First-principles data

formula  space group  method  remark  incompressibility [GPa]
rhombohedral Ga2Sc5C3  R-3m, rhombohedral  MACE-MPA-0 (machine-learned potential)  -  80
NaCaP  F-43m  DFT (LDA)  -  43
tetragonal AlVCo  I4mm, tetragonal  DFT-PBEsol  -  187
rhombohedral Al6N5As  R3, rhombohedral  PET-OMAD-S (machine-learned potential)  -  158
Mn3ZnSeTe3  P3m1  PET-OMat-S (machine-learned potential)  -  39
tetragonal Pt5Co4  I4/mmm, tetragonal  PET-OMat-S (machine-learned potential)  -  180
orthorhombic Pt2CrW  Cmmm, orthorhombic  DFT-PBEsol  not the ground state  276
Ni3Fe2Co3  Pm  MEAM (force field)  -  221